{"compound": "ferroelectric orthorhombic HfO2", "system": "H interstitial defect neighboring a La dopant on a Hf site (H_{i}–La_{Hf}), charge +1, spin 1/2, about C1 symmetry, nucleus: Hf with 7 O at 2.02 to 2.24 Å, 2.11 Å from the atom with the most spin", "method": "HSE", "remark": "a lower, rearranged state exists; the electron may be partly the host's own; the isotropic part lacks core polarization", "isotropic hyperfine coupling constant of ¹⁷⁷Hf [MHz]": -25.4, "axial part (A∥ − A_iso)/2 of the ¹⁷⁷Hf hyperfine tensor [MHz]": -0.94}